Formula  Symmetry  System  Functional  Remark  Result
CaSb2F12  C2  neutral O interstitial, 45-atom cell, from the pure elements  rVV10  -  formation energy 2.24 eV
Ca2Pt2In3Ga  Cm  yttrium substituting for calcium (next to 3 Ga, 7 In and 3 Pt), 1 in 8  PET-OMAD-S (machine-learned potential)  -  substitution energy -0.32 eV
Rh3Ga4  R-3m  neutral rhodium vacancy defect (14-fold site), 28-atom cell, Rh-rich  r2SCAN meta-GGA  -  formation energy 1.39 eV
As4Se3  R-3m  Ge substituting for As (3-fold site), 1 in 16  r2SCAN+D3(BJ)  -  lattice constant a 3.754 Å; lattice constant c 39.14 Å; mean distance from the doped site to its 3 nearest neighbours 2.520 Å; change in volume per atom -0.362 %
MgCd5S4Te2  Cm  gold substituting for cadmium (site 3 of 5), 1 in 15  TM  doubtful: it includes the strain energy of another functional's geometry  substitution energy 1.77 eV
Ti3Ru2  P4/mmm  (101) surface, 6.0 Å film  HSE06 hybrid DFT  -  density of states within about 0.2 eV of the Fermi level 0.532 states/eV per atom
SrCa2LaIr  P4/mmm  scandium substituting for strontium, 25% Sc  HSE06 hybrid DFT  -  density of states within about 0.4 eV of the Fermi level 0.600 states/eV per atom
(001) SnGe surface  Pmma  6.2 Å film, hydrogen-capped  GGA-PBEsol  -  surface energy relative to the bulk and H2 molecules 0.767 J/m²